DFT results

[HSE06] BN (F-43m), interstitial B, charge +2, spin 1/2, about C3v symmetry, nucleus: B with 4 N at 1.55 to 1.59 Å, 2.48 Å from the atom with the most spin (remark: this charge is never the stable one; in a test radical the isotropic part was over 25% off the all-electron value): smallest-magnitude ¹¹B A-tensor principal component = 14.6 MHz, boron-11 HFC principal value (second largest in magnitude) = 14.6 MHz, principal ¹¹B hyperfine coupling constant with the largest absolute value = 18.5 MHz, core polarisation term of the ¹¹B isotropic HFCC = 1.19 MHz